Computed values

scalar-relativistic r2SCAN gives an isolated S⁰–Xe⁰ atom pair (lowest-energy spin-unrestricted solution found) an expectation value of S² (0.6 Å apart) of 2.01, an expectation value of S² (0.7 Å apart) of 6.01, an expectation value of S² (0.8 Å apart) of 6.01, an expectation value of S² (0.9 Å apart) of 6.01, an expectation value of S² (1 Å apart) of 0.00 and an expectation value of S² (1.1 Å apart) of 0.00.
TASK on r2SCAN+rVV10 geometries predicts that substitutionally doped 2H-MoSe<sub>2</sub> (P63/mmc, Br on Se, site fraction 6.25%, N_Br = 2.0×10²¹ cm⁻³) (layered crystal in bulk form, neutral dopant superlattice, r2SCAN+rVV10 cell parameters of the undoped host, SOC excluded) (remark: not checked against measurements; its carriers are neither clearly free nor bound) has a shift of the valence band edge on doping (aligned at the host's cores) of -0.054 eV, a spectral weight kept by the valence band edge of 97 %, a share of the valence band edge on Br of 0.4 % and a spin splitting of the valence band edge (minority minus majority) of 0.084 eV.
RPBE//rev-vdW-DF2 gives CHCHCHCCHCO adsorbed on the Ir(111) surface (remark: the same calculation in rev-vdW-DF2 missed its lab check) a formation energy (against CH4(g), H2O(g) and H2(g)) of 8.18 eV.
r2SCAN ΔSCF on r2SCAN+rVV10 geometries gives an F atom (bonded to Hf of the surface) of reacted F2 (split into 2 × F (on Hf)) on fluorinated monoclinic HfO<sub>2</sub>(-111) with a surface F density of 18.3 × 10¹⁴ cm⁻² (adsorbate coverage of 0.76 per nm²) (remark: not checked against measurements; the surface is metastable, as it has a lower form; other products may be lower) a core-level F 1s binding-energy shift (relative to F bonded to F in gaseous F2) of -4.32 eV, an initial-state part of the F 1s shift (relative to F bonded to F in gaseous F2) of -1.63 eV and a final-state (screening) part of the F 1s shift (relative to F bonded to F in gaseous F2) of -2.69 eV.